DFT results

Compound	Symmetry	Theory	Result
Y2Rh3CuSi4	P-4m2, #115	r2SCAN meta-GGA	4d-projected local density of states at the Fermi level per eV per yttrium atom 0.68; 4d-projected local density of states at the Fermi level per eV per rhodium atom 0.52; 3d-projected local density of states at the Fermi level per eV per copper atom 0.17; 3p-projected local density of states at the Fermi level per eV per silicon atom 0.39
Ca2Ir3GaGe4	P-4m2, #115	r2SCAN meta-GGA	EFG Vzz (Ca) 1.52 ×10²¹ V/m²; ηQ(Ca) 0.26; magnitude of e²qQ/h at the Ca site 1.50 MHz; Ca NQR frequency ν_NQR (highest line) 0.318 MHz; EFG Vzz (Ga) -1.90 ×10²¹ V/m²; ηQ(Ga) 0.00
SrAu2Bi3	C2/m, #12	r²SCAN+rVV10	per-atom electron population of the occupied Au(5d) states 9.7; occupied Au 5d band centre relative to EF -4.57 eV; per-atom electron population of the occupied Bi(6s) states 1.9; occupied Bi 6s band centre relative to EF -10.79 eV; per-atom electron population of the occupied Bi(6p) states 3.4; occupied Bi 6p band centre relative to EF -2.56 eV
Zr3Ru5B2	P4/mbm	r2SCAN meta-GGA	interband ε2 averaged over 800–2500 nm 27
RbCuVCl6	C2, #5	r²SCAN+U+rVV10	E_above_hull 39 meV per atom; calculated density 2.80 g/cm³
TiV2Pd	Ama2, #40	r2SCAN meta-GGA	atomic volume 14.6 Å³ per atom
Ta3Mo7	C2/m, #12	r2SCAN meta-GGA	Drude plasma frequency 6.79 eV; Fermi-surface rms average of vF 7.92 ×10⁵ m/s; electrical resistivity times electron MFP 8.95 ×10⁻¹⁶ Ω m²; min. plasma freq. 6.57 eV; maximum plasma frequency 7.01 eV; best-axis ρλ 8.48 ×10⁻¹⁶ Ω m²
NbP4S10Cl5	P-1, #2	r²SCAN+rVV10	electron m* at 15° relative to the c axis 45 m_0
Fr2YbAgBr6	Fm-3m	r²SCAN+rVV10	EFG Vzz (Br) 16.8 ×10²¹ V/m²; ηQ(Br) 0.04; magnitude of e²qQ/h at the Br site 125 MHz; Br NQR frequency ν_NQR (highest line) 62.7 MHz
Sc6NbAl5	Immm	r2SCAN meta-GGA	formation energy -0.40 eV/atom
NaV2O4	C2/c, #15	r²SCAN+U	per-atom electron population of the occupied V(3d) states 3.0; vanadium 3d band centre (filled states only, valence band top at zero) -3.46 eV; per-atom electron population of the occupied O(2p) states 5.0; oxygen 2p band centre (filled states only, valence band top at zero) -4.47 eV
ordered KBa0.5Sr0.5I3	R3, #146	r²SCAN+rVV10	formation energy -1.84 eV/atom
BaSrSn	Pnma, #62	r2SCAN meta-GGA	band gap pressure coefficient -277 meV/GPa; calculated volume deformation potential of the band gap aV 4.92 eV; calculated V(∂Eg^dir/∂V) 4.62 eV; bulk modulus 17.8 GPa
BiAs3	R-3m, #166	r²SCAN+rVV10	g(EF) 0.12 per eV per atom
BaMg2O3	Immm, #71	r2SCAN meta-GGA	energy separation ΔE to the next valence band 0.41 eV
Nd4S3Br6	C2/c, #15	r²SCAN+rVV10 shifted to the HSE06 gap	long-wavelength refractive index 2.23; electronic part of the relative permittivity (εel) 4.96; index of refraction at 589 nm 2.32; Δn(λ → ∞) 0.075; Δn(589 nm) 0.090; Abbe value 19